{"compound": "MnBa2S3", "space_group": "Pnma, No. 62", "method": "r²SCAN", "B0 [GPa]": 45}
{"compound": "Co4Hf3Ge2Si2", "space_group": "Immm, No. 71", "method": "r²SCAN", "B0 [GPa]": 180}
{"compound": "Cu2CdSiTeS3", "space_group": "Pmn21", "method": "r²SCAN", "B0 [GPa]": 72}
{"compound": "orthorhombic molybdenum nickel boride", "method": "r²SCAN", "B0 [GPa]": 315}
{"compound": "GaSiO3", "space_group": "P-31m, No. 162", "method": "r²SCAN", "B0 [GPa]": 159}
{"compound": "Ag2In2GeS6", "space_group": "Cc", "method": "r²SCAN", "B0 [GPa]": 37}
{"compound": "Mn4LuCaSi4", "space_group": "P4/mmm, No. 123", "method": "r²SCAN", "B0 [GPa]": 86}
{"compound": "MnGa2", "space_group": "P4/mmm", "method": "r²SCAN", "B0 [GPa]": 83}
{"compound": "CrCaF5", "space_group": "C2/c, No. 15", "method": "r²SCAN+U", "B0 [GPa]": 81}
{"compound": "Sb2TeI", "space_group": "R-3m, No. 166", "method": "r²SCAN+rVV10", "B0 [GPa]": 23}
{"compound": "Al3BC", "space_group": "P63/mmc, No. 194", "method": "r²SCAN", "B0 [GPa]": 153}
{"compound": "GaCo2Fe8", "space_group": "C2/m, No. 12", "method": "r²SCAN", "B0 [GPa]": 175}
{"compound": "half-Heusler BiRhZr", "method": "r²SCAN", "B0 [GPa]": 134}
{"compound": "rock-salt yttrium mononitride", "space_group": "Fm-3m, No. 225", "method": "r²SCAN", "B0 [GPa]": 170}
{"compound": "ferrous oxide (FeO)", "space_group": "C2/c, No. 15", "experimental value": "FeO (wüstite, Fm-3m): bulk modulus = 153 GPa (298 K, isothermal, K' fixed at 4)", "method": "r²SCAN+U", "B0 [GPa]": 165}
{"compound": "Au3Pd7", "space_group": "C2/m, No. 12", "method": "r²SCAN", "B0 [GPa]": 174}
{"compound": "GaCo14Fe", "space_group": "Cmmm, No. 65", "method": "r²SCAN", "B0 [GPa]": 199}
{"compound": "Si2Te", "space_group": "Pmmn", "method": "r²SCAN+rVV10", "B0 [GPa]": 37}
{"compound": "Ir3Fe5", "space_group": "Cmmm, No. 65", "method": "r²SCAN", "B0 [GPa]": 236}
{"compound": "Ge2Mo2O7", "space_group": "C2/m, No. 12", "method": "r²SCAN+U", "B0 [GPa]": 157}
{"compound": "Ni2Y5As", "space_group": "I4/mcm, No. 140", "method": "r²SCAN", "B0 [GPa]": 69}
{"compound": "hexagonal Mn5Si3", "space_group": "P63/mcm", "method": "r²SCAN", "B0 [GPa]": 147}
{"compound": "PtHgTeO6", "space_group": "P-31c, No. 163", "method": "r²SCAN+rVV10", "B0 [GPa]": 133}
{"compound": "Mo2Hf", "space_group": "P63/mmc, No. 194", "method": "r²SCAN", "B0 [GPa]": 205}
{"compound": "InPd4As3", "space_group": "Imm2, No. 44", "method": "r²SCAN", "B0 [GPa]": 130}
{"compound": "IrSc3C4", "space_group": "C2/m, No. 12", "method": "r²SCAN", "B0 [GPa]": 202}
{"compound": "Ga3Ba4Si", "space_group": "Pmm2, No. 25", "system": "no spin", "method": "r²SCAN", "B0 [GPa]": 24}
{"compound": "hydrogen sulphide (H2S)", "space_group": "Pbcm, No. 57", "method": "r²SCAN+D4", "B0 [GPa]": 7}
{"compound": "spinel zinc gallate", "experimental value": "bulk modulus = 233 GPa (spinel)", "method": "r²SCAN+rVV10", "B0 [GPa]": 202}
{"compound": "NaKCl2", "space_group": "R-3m, No. 166", "method": "r²SCAN+rVV10", "B0 [GPa]": 25}
{"compound": "C54 titanium digermanide", "space_group": "Fddd, No. 70", "method": "GGA-PBEsol", "B0 [GPa]": 126}
{"compound": "PbLa2Te", "space_group": "P4/mmm, No. 123", "method": "r²SCAN+rVV10", "B0 [GPa]": 54}